DFT results

a free-standing (011) film of 8 cation layers cut from monoclinic (P21/c) Hf0.5Zr0.5O2 (Hf and Zr in alternate planes, with 1 HF taken up on each face per 38 Å² cell) was studied in r²SCAN+rVV10 (remark: not checked against measurements; sensitive to the arrangement of H), where its mean bond length in cation layer 1 (counted from the face with the higher vacuum level) equals 2.083 Å, its mean bond length in cation layer 2 (counted from the face with the higher vacuum level) equals 2.133 Å, its mean bond length in cation layer 3 (counted from the face with the higher vacuum level) equals 2.132 Å, its mean bond length in cation layer 4 (counted from the face with the higher vacuum level) equals 2.132 Å, its mean bond length in cation layer 5 (counted from the face with the higher vacuum level) equals 2.132 Å and its mean bond length in cation layer 6 (counted from the face with the higher vacuum level) equals 2.131 Å.

Within r²SCAN+rVV10, a freestanding ZrO2 membrane with (211) faces and 5 cation layers, derived from the antipolar orthorhombic Pbca polymorph (indexing cell 10.1 Å × 5.3 Å × 5.1 Å, O-to-NH substitution density of 4 per 91 Å² per side) (remark: not checked against measurements) is found to have a mean bond length in cation layer 1 (counted from the surface, mean of both faces) of 2.147 Å, a mean bond length in cation layer 2 (counted from the surface, mean of both faces) of 2.150 Å and a mean bond length in cation layer 3 (counted from the surface, mean of both faces) of 2.150 Å.

Within r²SCAN+rVV10, a free-standing HfO2 slab (parent phase: polar orthorhombic Pca21, orientation: (110), cation layers: 8) (polar along c, peroxide formed by adding 1 O to each face of the 36 Å² cell) (remark: not checked against measurements) is found to have a mean bond length in cation layer 1 (counted from the surface, mean of both faces) of 2.100 Å, a mean bond length in cation layer 2 (counted from the surface, mean of both faces) of 2.116 Å, a mean bond length in cation layer 3 (counted from the surface, mean of both faces) of 2.128 Å and a mean bond length in cation layer 4 (counted from the surface, mean of both faces) of 2.127 Å.

Within r²SCAN+rVV10, a free-standing (10-11) film of 6 cation layers cut from hexagonal (P-3m1) La2O3 (indexed on a 3.9 × 3.9 × 6.1 Å cell, 2×1 cell, with 3 H2O taken up on each face per 55 Å² cell) (remark: not checked against measurements) is found to have a mean bond length in cation layer 1 (counted from the surface, mean of both faces) of 2.459 Å, a mean bond length in cation layer 2 (counted from the surface, mean of both faces) of 2.442 Å and a mean bond length in cation layer 3 (counted from the surface, mean of both faces) of 2.449 Å.

free-standing GeO2 in the rutile structure (P42/mnm, (101) slab, thickness = 6 cation layers) (peroxo groups on both faces, from 2 extra O on each per 46 Å², 2×1 cell) was studied in r²SCAN+rVV10 (remark: not checked against measurements), where its mean bond length in cation layer 1 (counted from the surface, mean of both faces) equals 1.827 Å, its mean bond length in cation layer 2 (counted from the surface, mean of both faces) equals 1.886 Å and its mean bond length in cation layer 3 (counted from the surface, mean of both faces) equals 1.887 Å.